PBEsol on HSE06 geometries run on zinc-blende GaP in F-43m, Hf on Ga's site, charge 0, spin 1/2, about D2 symmetry finished: net unpaired spin on all gallium atoms combined = 0.24 electrons, net unpaired spin on all hafnium atoms combined = 0.45 electrons, net unpaired spin on all phosphorus atoms combined = 0.31 electrons
PBEsol on HSE06 geometries run on GaN, interstitial iridium, charge state 0, total spin 1/2, point group approx. Cs finished: net unpaired spin on all gallium atoms combined = 0.06 electrons, net unpaired spin on all iridium atoms combined = 0.43 electrons, net unpaired spin on all nitrogen atoms combined = 0.51 electrons